Calculated properties

## Mg2Hg2OF6 (Fd-3m, No. 227)
DFT (r2SCAN) results
volume: 12.4 Å³ per atom

## SrHf(BO3)2 (R-3, No. 148)
G0W0 from r²SCAN results
calculated excess of the least direct gap over the band gap by G0W0, before the exciton: 0.12 eV

## Ca3La3Au4 intermetallic (Amm2, No. 38)
DFT (r2SCAN) results
bulk modulus: 52 GPa

## FePd7 intermetallic (I4/mmm, No. 139)
DFT (r2SCAN) results
shear modulus: 66 GPa
Young's modulus: 177 GPa

## MgZn3O4 (Cm)
hybrid DFT (HSE06) results
complexity factor of the holes in HSE06: 1.4
hole mass in HSE06, in the lightest direction: 1.52 mₑ
hole mass in HSE06, in the heaviest direction: 4.09 mₑ
least vertical distance from the holes' band to the next, near its edge, in HSE06: 0.01 eV
assured complexity factor of the holes in HSE06: 1.4
assured density-of-states mass of the holes in HSE06: 2.72 mₑ

## wurtzite-stannite copper cadmium germanium sulfide (Pmn21, No. 31), (010) slab
r²SCAN+rVV10 results
surface energy: 0.39 J/m²

## NbVCr (Imma), (001) surface
DFT (r2SCAN) results
work function: 4.11 eV

## strontium tin bromide SrSnBr4 (C2/m, No. 12)
strained cells' levels (r²SCAN, without spin-orbit coupling) results
electrons' deformation potential: 1.9 eV

## chalcopyrite cadmium silicon arsenide (I-42d, No. 122)
hybrid DFT (HSE06) results
calculated least direct gap: 1.52 eV
lab value: band gap 1.6 eV (chalcopyrite, 298 K)

## Zr2MoIn (P4/mmm)
DFT (r2SCAN) results
calculated band gap: 0.00 eV

## CoAl5 (I4/mcm)
DFT (r2SCAN) results
density: 3.51 g/cm³
energy above competing phases: 30 meV/atom
cohesive energy: 4.01 eV/atom
states at Fermi level: 0.25 per eV per atom

## hafnium silicon telluride (P4/nmm, No. 129)
the bands' velocities (r²SCAN, with PBEsol's spin-orbit correction) results
plasma energy in r2SCAN, with any correction for spin-orbit coupling: 3.47 eV